reaction Mo((CH3)3CN)2(N(CH3)2)2* → Mo((CH3)3CN)2(CH3NCH2)(N(CH3)2)* + H* on Mo(321) precovered with 7.8 H per nm², slab area 1.67 × 10⁻¹⁴ cm² per cell | harmonic transition-state theory on rev-vdW-DF2 (remark: this method missed its lab check on clean surfaces' barriers; may be too fast, as any rise to the separated fragments isn't counted) | lg(k_fwd/s⁻¹) at 200 °C 7.4 | lg(k_fwd/s⁻¹) at 300 °C 8.4 | lg(k_fwd/s⁻¹) at 400 °C 9.2 | log10 of the probability of reaction per impinging gas molecule at 300 °C, provided the layer does not block it 0.0
reaction Ta((CH3)3CN)(N(CH3)2)2N* + H* → Ta((CH3)3CN)(N(CH3)2)N* + HN(CH3)2* on N-terminated ε-TaN(10-11) | harmonic transition-state theory on optB88-vdW//rev-vdW-DF2 (remark: the same calculation in rev-vdW-DF2 missed its lab check on barriers) | log10 of the forward rate constant in s⁻¹ at 200 °C, per site at unit coverages -8.3 | log10 of the forward rate constant in s⁻¹ at 300 °C, per site at unit coverages -4.7 | log10 of the forward rate constant in s⁻¹ at 400 °C, per site at unit coverages -2.2 | log₁₀(k_−1/s⁻¹), reverse step, per site with θ = 1 for each reacting adsorbate, T = 300 °C -2.9
reaction Ni(iPr-dad)2* → Ni(CH3CH(CH3)NCHCHNC(CH3)CH3)(iPr-dad)* + H* on Al/Ni-terminated NiAl(110) precovered with 0.6 iPr-dad per nm², 1.64 nm² cell, iPr-dad: 1,4-diisopropyl-1,4-diazabutadiene | harmonic transition-state theory on optB88-vdW//rev-vdW-DF2 (remark: the same calculation in rev-vdW-DF2 missed its lab check on clean surfaces' barriers; may be too fast, as any rise to the separated fragments isn't counted) | lg(k_fwd/s⁻¹) at 200 °C 4.7 | lg(k_fwd/s⁻¹) at 300 °C 6.0 | lg(k_fwd/s⁻¹) at 400 °C 6.8
SiH2I2* dissociation into SiH2I* and I* on Si-terminated NbSi2(10-12) with 16.3 preadsorbed F atoms per nm², slab area 1.53 × 10⁻¹⁴ cm² per cell | harmonic transition-state theory on r²SCAN+rVV10//rev-vdW-DF2 (remark: the same calculation in rev-vdW-DF2 missed its lab check on clean surfaces' barriers; the surface itself rearranges; it may split as it lands; the layer has a lower arrangement that the search missed; the layer rearranges into a higher form than its reference, and a lower one may exist; may include a further rebuilding of the surface; only an estimate, as no saddle converged) | lg(k_fwd/s⁻¹) at 200 °C -12.6 | lg(k_fwd/s⁻¹) at 300 °C -8.1 | lg(k_fwd/s⁻¹) at 400 °C -4.9
HI* → H* + I* on PF3-precovered Ir(111) (2.9 PF3/nm²), slab area 1.03 × 10⁻¹⁴ cm² per cell | harmonic transition-state theory on rev-vdW-DF2 (remark: this method missed its lab check on clean surfaces' barriers; the saddle is mainly another motion than the bond's breaking) | lg(k_fwd/s⁻¹) at 200 °C 11.5 | lg(k_fwd/s⁻¹) at 300 °C 11.7 | lg(k_fwd/s⁻¹) at 400 °C 11.8 | log₁₀(k_−1/s⁻¹), reverse step, per site with θ = 1 for each reacting adsorbate, T = 300 °C -1.7
reaction Ru(Me-amd)2* + O* → Ru(CH3NC(CH3)NCH2)(Me-amd)* + OH* on Ru(10-15), Me-amd: N,N'-dimethylacetamidinate | harmonic transition-state theory on optB88-vdW//rev-vdW-DF2 (remark: the same calculation in rev-vdW-DF2 missed its lab check on barriers; the barrier may be far too high, as the path may not begin at the reactant's lowest pose) | log10 of the forward rate constant in s⁻¹ at 200 °C, per site at unit coverages -5.1 | log10 of the forward rate constant in s⁻¹ at 300 °C, per site at unit coverages -2.0 | log10 of the forward rate constant in s⁻¹ at 400 °C, per site at unit coverages 0.1 | log₁₀(k_−1/s⁻¹), reverse step, per site with θ = 1 for each reacting adsorbate, T = 300 °C -0.7
elementary step MoBr2(ads) + H(ads) → MoBr(ads) + HBr(ads) on tetragonal MoSi2(110) (Mo/Si termination) | harmonic transition-state theory on optB88-vdW//rev-vdW-DF2 (remark: the same calculation in rev-vdW-DF2 missed its lab check on barriers; no saddle, and the path may rise further) | log10 of the forward rate constant in s⁻¹ at 200 °C, per site at unit coverages -8.0 | log10 of the forward rate constant in s⁻¹ at 300 °C, per site at unit coverages -4.3 | log10 of the forward rate constant in s⁻¹ at 400 °C, per site at unit coverages -1.7 | log₁₀(k_−1/s⁻¹), reverse step, per site with θ = 1 for each reacting adsorbate, T = 300 °C 11.6
the reaction SiCl4* → SiCl3* + Cl* on Si-terminated Mo3Si(110) precovered with 3.7 PF3 per nm², 1.35 nm² cell | harmonic transition-state theory on r²SCAN+rVV10//rev-vdW-DF2 (remark: the same calculation in rev-vdW-DF2 missed its lab check on clean surfaces' barriers; a lower path may have been missed; DFT didn't follow the whole path; may be too fast, as any rise to the separated fragments isn't counted) | lg(k_fwd/s⁻¹) at 200 °C 2.4 | lg(k_fwd/s⁻¹) at 300 °C 4.0 | lg(k_fwd/s⁻¹) at 400 °C 5.2 | log10 of the probability of reaction per impinging gas molecule at 300 °C, provided the layer does not block it -7.1
the reaction CH2CH* → CH2* + CH* on Si-terminated HfSi(210) (axes b < c < a) | harmonic transition-state theory on RPBE//rev-vdW-DF2 | lg(k_fwd/s⁻¹) at 200 °C -4.4 | lg(k_fwd/s⁻¹) at 300 °C -1.3 | lg(k_fwd/s⁻¹) at 400 °C 0.9 | log₁₀(k_−1/s⁻¹), reverse step, per site with θ = 1 for each reacting adsorbate, T = 300 °C -1.2
splitting of surface-bound SiH2Cl2 into surface-bound SiH2Cl and one chlorine adatom on the Si termination of C54-TiSi2(111) precovered with CH3CH(CH3)O at an areal density of 4.4 nm⁻², slab area 1.36 × 10⁻¹⁴ cm² per cell | harmonic transition-state theory on optB88-vdW//rev-vdW-DF2 (remark: the same calculation in rev-vdW-DF2 missed its lab check on clean surfaces' barriers; the surface itself rearranges; the layer rearranges into a lower form than its reference; an adsorbed state may be short-lived; the layer has a lower arrangement that the search missed; counts from the reactant's rearranged layer; the top may be too high, as its layer is in a higher form than the reactant's; the search may have missed a lower arrangement of the layer; getting through the layer probably has a higher barrier) | lg(k_fwd/s⁻¹) at 200 °C -3.3 | lg(k_fwd/s⁻¹) at 300 °C -1.0 | lg(k_fwd/s⁻¹) at 400 °C 0.7
reaction cyclo[C(CH3)N(CH3)SiH2N(CH3)]* → SiH2N(C(CH3)(NCH3))(CH3)* on Ni/Si-terminated NiSi(010) (axes b < a < c) | harmonic transition-state theory on optB88-vdW//rev-vdW-DF2 (remark: the same calculation in rev-vdW-DF2 missed its lab check on barriers) | lg(k_fwd/s⁻¹) at 200 °C 9.1 | lg(k_fwd/s⁻¹) at 300 °C 9.8 | lg(k_fwd/s⁻¹) at 400 °C 10.4 | log10 kb(300 °C) in s⁻¹, backward reaction 8.7
splitting of chemisorbed CH3CHCH into adsorbed CH2CHCH and a hydrogen adatom on Al-terminated Ni2Al3(10-11) | harmonic transition-state theory on r²SCAN+rVV10//rev-vdW-DF2 (remark: the same calculation in rev-vdW-DF2 missed its lab check on barriers) | lg(k_fwd/s⁻¹) at 200 °C 3.0 | lg(k_fwd/s⁻¹) at 300 °C 4.7 | lg(k_fwd/s⁻¹) at 400 °C 5.9 | log₁₀(k_−1/s⁻¹), reverse step, per site with θ = 1 for each reacting adsorbate, T = 300 °C 0.8